dissociative electron attachment to gas-phase InS yielding S⁻ and In | ωB97M-V//ωB97X-D3(BJ) (remark: not checked against measurements) | thermochemical reaction threshold ΔE(0 K): 0.88 eV
SiI2 adsorbed on Si-terminated TiSi(210) (axes b < c < a) | rev-vdW-DF2 (remark: a bond is so stretched that an adsorbate may be little more than its pieces) | nearest surface Ti distance from adsorbate I: 2.81 Å | shortest Si-Si bond length at the adsorbate/surface interface: 2.47 Å | nearest surface Ti distance from adsorbate Si: 2.58 Å | internal I-Si bond length of the adsorbate: 2.68 Å